{"formula": "corundum (Al2O3)", "case": "Zn(Al)–Y(Al) center, most stable geometry for each charge state", "xc": "DD-r²SCAN", "remark": "not checked against measurements", "relaxation volume in charge state -1 with the Fermi level at the valence band maximum [Å^3]": 19.2, "relaxation volume (charge state -1, electron reservoir at the CBM) [Å^3]": 11.1, "gradient of formation energy against tensile biaxial strain, (001) plane, charge -1, p-type limit (E_F at VBM) [meV/%]": -686, "lowest slope of formation energy vs. tensile strain among defect orientations, uniaxial stress along [100], charge -1, Fermi level at the valence band maximum [meV/%]": -263, "max ∂E_form/∂ε for [100] uniaxial stress, tension positive, maximum taken over orientations, charge state q = -1, ε_F = VBM [meV/%]": -220}
{"formula": "Si", "case": "Te(Si)–Ga(Si) center, most stable geometry for each charge state", "xc": "HSE", "relaxation volume in charge state +1 with the Fermi level at the valence band maximum [Å^3]": 16.0, "relaxation volume (charge state +1, electron reservoir at the CBM) [Å^3]": 13.2, "gradient of formation energy against tensile biaxial strain, (001) plane, charge +1, p-type limit (E_F at VBM) [meV/%]": -123, "lowest slope of formation energy vs. tensile strain among defect orientations, uniaxial stress along [110], charge +1, Fermi level at the valence band maximum [meV/%]": -60, "max ∂E_form/∂ε for [110] uniaxial stress, tension positive, maximum taken over orientations, charge state q = +1, ε_F = VBM [meV/%]": -56}
{"formula": "cubic Y2O3", "case": "Co(i) defect, in the most stable geometry along its diffusion pathway", "xc": "HSE", "remark": "not checked against measurements", "relaxation volume in charge state +1 with the Fermi level at the valence band maximum [Å^3]": 4.4, "relaxation volume (charge state +1, electron reservoir at the CBM) [Å^3]": 9.0}
{"formula": "α-quartz GeO2", "sg": "P3121", "case": "Al on Ge's site next to Y on Ge's site, in its lowest form at each charge", "xc": "DD-r²SCAN", "remark": "the pair may not be bound; not checked against measurements", "relaxation volume in charge state -2 with the Fermi level at the valence band maximum [Å^3]": 18.3, "relaxation volume (charge state -2, electron reservoir at the CBM) [Å^3]": 3.1, "gradient of formation energy against tensile biaxial strain, (001) plane, charge -2, p-type limit (E_F at VBM) [meV/%]": -75, "lowest slope of formation energy vs. tensile strain among defect orientations, uniaxial stress along [100], charge -2, Fermi level at the valence band maximum [meV/%]": -46, "max ∂E_form/∂ε for [100] uniaxial stress, tension positive, maximum taken over orientations, charge state q = -2, ε_F = VBM [meV/%]": 8}
{"formula": "zircon-type ZrSiO4", "case": "P(Si)–F(O) center, most stable geometry for each charge state", "xc": "DD-r²SCAN", "remark": "not checked against measurements", "relaxation volume ΔV_rel of the 0 charge state [Å^3]": 2.1, "dE_f/dε for biaxial strain in the (001) plane, tension positive, q = 0 [meV/%]": 11, "minimum ∂E_form/∂ε over orientations, uniaxial tension along [100] with lateral relaxation, charge state 0 [meV/%]": -9, "strain derivative of the defect formation energy for uniaxial stress along [100] (tensile strain positive), charge state 0, maximum over defect orientations [meV/%]": 20}
{"formula": "GaN", "case": "H(i)–Li(Ga) center, most stable geometry for each charge state", "xc": "HSEsol", "remark": "not checked against measurements", "relaxation volume in charge state +1 with the Fermi level at the valence band maximum [Å^3]": 5.6, "relaxation volume (charge state +1, electron reservoir at the CBM) [Å^3]": 11.5, "gradient of formation energy against tensile biaxial strain, (001) plane, charge +1, p-type limit (E_F at VBM) [meV/%]": -124, "lowest slope of formation energy vs. tensile strain among defect orientations, uniaxial stress along [100], charge +1, Fermi level at the valence band maximum [meV/%]": -49, "max ∂E_form/∂ε for [100] uniaxial stress, tension positive, maximum taken over orientations, charge state q = +1, ε_F = VBM [meV/%]": -38}
{"formula": "InP", "case": "Ru(In) defect, most stable geometry for each charge state", "xc": "r²SCAN", "relaxation volume in charge state +1 with the Fermi level at the valence band maximum [Å^3]": -15.9, "relaxation volume (charge state +1, electron reservoir at the CBM) [Å^3]": -2.2, "gradient of formation energy against tensile biaxial strain, (001) plane, charge +1, p-type limit (E_F at VBM) [meV/%]": 61, "rate of change of formation energy with axial tensile strain, stress applied along [110] only, charge +1, electron chemical potential at the valence band maximum [meV/%]": 30}
{"formula": "MoP", "sg": "P-6m2", "case": "F trapped at a vacancy of P, F next to 6 Mo and 1 P", "xc": "r²SCAN", "remark": "rough, from a coarse k-mesh", "relaxation volume [Å^3]": -1.0}